Simulation summary

When an oxygen vacancy (VO) in baddeleyite-type hafnium oxide (on the O site with 4 Hf neighbours at a mean 2.20 Å, net spin 0 μB at charge 0 and 1 μB at charge -1) is calculated with HISS (remark: such barriers missed their lab check, and real ones can be far lower), the classical electron trapping barrier from configuration-coordinate potential energy curves, defect charge 0 before capture is 0.03 eV and the activation barrier for capture of an electron at charge 0, Marcus model is 0.03 eV.